First-principles data

Formula & Symmetry & System & Theory & Remark & Result & observed \\
\hline
Sc3GaN4 & P4/mmm, no. 123 & - & GGA-PBEsol & - & volume 10.8 Å^3/atom & - \\
Pb3HfSn2O9 & Cmmm & - & LAK & doubtful & orientationally averaged effective hole mass (harmonic average) 1.791 m0 & - \\
CuFePO4 & Pnma, no. 62 & - & PBE+U & - & largest on-site spin moment 3.750 μB & - \\
Ta5VN3 & Cm, no. 8 & - & RPBE & - & D(E) averaged from about 0.2 eV below to about 0.2 eV above E_F 0.409 states/eV per atom & - \\
VTaC2 & P4/mmm, no. 123 & - & GGA-PBEsol & - & formation energy from the elements -0.53 eV atom⁻¹ & - \\
BaBi2Te4 & - & free-standing 2D crystal & DFT-LDA & - & E_vac − E_CBM 4.67 eV & - \\
Ni2AgGe & Fm-3m, no. 225 & on the lattice of Ni2ZnGe & GGA-PBE & - & D(E) averaged from about 0.2 eV below to about 0.2 eV above E_F 0.504 states/eV per atom; avg. Fermi velocity v_F 6.391 10⁵ m/s; largest on-site spin moment 0.000 μB & - \\
GeSi2 & P-3m1, no. 164 & - & HSE06@PBE & - & calculated direct gap E_g,dir 1.882 eV & - \\
HfSnSi2O8 & I-4m2, no. 119 & +1.5% shear strain between [100] and [001] & SevenNet-0 (machine-learned potential) & - & energy relative to the unstrained structure 0.650 meV/atom; shear stress τ 1.253 GPa & - \\
monoclinic BaBiO3 & C2/m & +3% biaxial strain in the (100) plane & r2SCAN+D4 & - & energy relative to the unstrained structure 21.91 meV/atom; mean in-plane normal stress in the tension-positive convention 6.964 GPa & - \\
Mn2NiCuSb2 & R3m & - & GGA-PBEsol & - & D(E) averaged from about 0.2 eV below to about 0.2 eV above E_F 0.376 states/eV per atom; spin polarization P close to the Fermi level -1.10 %; largest on-site spin moment 3.760 μB & - \\
rock-salt ZrN & Fm-3m & - & r²SCAN & - & D(E) averaged from about 0.2 eV below to about 0.2 eV above E_F 0.324 states/eV per atom; avg. Fermi velocity v_F 10.46 10⁵ m/s; shear modulus (VRH average) 159.7 GPa; E_Hill 398.7 GPa; C11 560.0 GPa; C12 116.2 GPa & shear modulus = 160 GPa, Young's modulus = 510 GPa (fcc), C11 = 471 GPa (rock salt), C12 = 88 GPa (rock salt) \\
TlGaOSe & Pmm2, no. 25 & - & PW91 & - & D(E) averaged from about 0.2 eV below to about 0.2 eV above E_F 0.194 states/eV per atom; avg. Fermi velocity v_F 8.888 10⁵ m/s & - \\
NaLaAsI & P4/mmm, no. 123 & - & GGA-PBE & - & volume 31.6 Å^3/atom & - \\
SrSc2HfO6 & Imm2, no. 44 & - & GGA-PBEsol & - & volume 12.5 Å^3/atom & - \\
tetragonal BaTiO3 & P4mm, no. 99 & -2.4% biaxial strain in the (110) plane & GGA-PBE & - & a-axis lattice constant 3.962 angstrom; cell parameter along the c axis 4.102 angstrom; density ρ 6.016 g/cm³; average nearest-neighbor distance ⟨d_NN⟩ 2.079 angstrom; minimum first-shell distance around Ba 2.754 angstrom; distance from Ba to its farthest first-shell neighbor 2.919 angstrom & unstrained BaTiO3 (perovskite, P4mm): density = 6.02 g/cm³; unstrained BaTiO3 (tetragonal perovskite (E2_1), P4mm): a = 4, c = 4.03 Å \\
K2TaNbO6 & P4/mmm & - & GGA-PBE & doubtful & orientationally averaged effective hole mass (harmonic average) 1.509 m0 & - \\
TmMn12Fe & Fm-3c & - & GGA-PBE & - & a-axis lattice constant 11.08 angstrom & - \\
Cu3Ag3Sn2 & R3m, no. 160 & - & r²SCAN & - & D(E) averaged from about 0.2 eV below to about 0.2 eV above E_F 0.224 states/eV per atom & - \\
MgNbC2 & P4/mmm & - & GGA-PBEsol & - & density ρ 5.276 g/cm³; average nearest-neighbor distance ⟨d_NN⟩ 2.215 angstrom; a-axis lattice constant 3.168 angstrom; cell parameter along the c axis 4.430 angstrom; average distance from the Mg site to its 6 nearest neighbors 2.232 angstrom & - \\
Nb2VN3 & C2/m, no. 12 & +2% biaxial strain in the (001) plane & r²SCAN & - & volume 10.3 Å^3/atom & - \\
Cd5MgS5Se & P3m1, no. 156 & at 0.5 GPa & GGA-PBE & - & calculated direct gap E_g,dir 0.913 eV & - \\
InGaSe2 & P3m1, no. 156 & -3% uniaxial strain along [11-20] & r2SCAN+rVV10 & - & orientationally averaged effective hole mass (harmonic average) 0.275 m0 & - \\
CsKMgSe2 & P-4m2 & at 3 GPa & GGA-PBEsol & doubtful & orientationally averaged effective hole mass (harmonic average) 1.167 m0 & - \\